At the PBEsol level, LuMg2 (Fd-3m, No. 227) shows a formation energy per atom of -0.02 eV atom⁻¹.